Simulation summary

TiN(111), with a full layer of O in the places of the next N, and H on one O in three, reaction O-H* + RuO4 → O* and (RuO4·H)*, 0.93 nm² cell, gas at 10 Pa
functional: transition-state theory on optB88-vdW//r2SCAN+rVV10
remark: r2SCAN+rVV10 missed its lab check on sticking probabilities; includes a rearrangement of the surface
log10 of the rate constant of the reaction from the adsorbed state in s⁻¹ (250 °C): 12.6

Ti$_{2}$AlN in P6$_{3}$/mmc, cobalt diffusion by exchange with a vacancy, replacing aluminum, with an aluminum-site vacancy as its partner
functional: HSE06 on r2SCAN geometries
remark: not checked against measurements; a hybrid on so coarse a k-mesh is unreliable in a metal; activation energies built on it missed their lab check
migration barrier (within the (001) plane): 0.95 eV
top of the highest hop in which the guest moves (above the lowest guest-vacancy pair): 0.95 eV